DFT results

Crystal	Symmetry	Method	Surface energy γ [J m-2]
monoclinic O16Sn3Ti4Zr (110)	Pc	r²SCAN	1.40
trigonal Ba3Pd2 (01-13)	P-3m1	r²SCAN	0.37